Computed values

second intermediate in the aqueous cleavage of the W-O bond of WO2(OH)-OWO2OH (a cluster model of WO3) by HF with H3O⁺, 3 further explicit waters, etchant at 1 mol/L, its parts already together, a path on which the metal first binds the new group; at this point: with the bond whole and a new group other than water on the metal by B3LYP-D4/C-PCM → tungsten–oxygen separation along the bond to the leaving group 2.025 Å, internuclear separation R(W–F) of the new bond 1.905 Å, bond angle between the newly attached and departing groups 154 deg
gaseous WO(NMe2)2, name: bis(dimethylamido)oxotungsten by ωB97X-D3(BJ) → d(W–O) 1.687 Å, tungsten–nitrogen distance (centre to ligand) 1.923 Å, ∠N–W–N 130 deg, angle N-W-O 115 deg